Computed values

According to RPBE//rev-vdW-DF2, the reaction MoH2Cp2* → MoH2(Cp)* + (Cp)* on Mo(111) (remark: the barrier may be far too high, as the path may not begin at the reactant's lowest pose; it probably has a faster way to split; no saddle, as the path falls straight to the products) has a maximum energy along the proposed reaction path, relative to the gas-phase reactant of -1.67 eV.